Calculated properties

1. cubic Al (Fm-3m), randomly distributed Re_Al substitutional defects, concentration of 12.0 per 100 host sites: DFT (PBEsol) typical distance from Re to the nearest Re 3.08 Å, typical distance from Re to the nearest Al 2.64 Å, typical distance from Al to the nearest Al 2.71 Å
2. Al3Sc (Pm-3m), randomly placed Re atoms on Al sites, 12.0 per 100 lattice sites, or 16% of the Al sites: DFT (PBEsol) typical distance from Re to the nearest Re 2.70 Å, typical distance from Re to the nearest Sc 2.82 Å, typical distance from Re to the nearest Al 2.73 Å, typical distance from Sc to the nearest Sc 4.00 Å, typical distance from Sc to the nearest Al 2.81 Å, typical distance from Al to the nearest Al 2.76 Å